First-principles data

HSE06's gap, shifted by Allen-Heine-Cardona theory (r2SCAN) and a learned potential's expansion (of a structure that only it relaxed) run on chalcopyrite CuGaTe2 finished: band gap at 300 K, with r2SCAN's phonons = 1.22 eV